Calculated properties

| Formula | Symmetry | Case | Method | Remark | a_iso(²⁷Al) [MHz] | ²⁷Al anisotropic hyperfine constant b (A∥ = a + 2b) [MHz] |
|---|---|---|---|---|---|---|
| alpha-Al2O3 | R-3c | Zn on Al's site next to interstitial H, charge +2, spin 1, about C1 symmetry, nucleus: Al with 6 O at 1.82 to 2.00 Å, 3.25 Å from the atom with the most spin | r2SCAN on HSE06 geometries | the isotropic part lacks core polarization | -11.5 | 0.44 |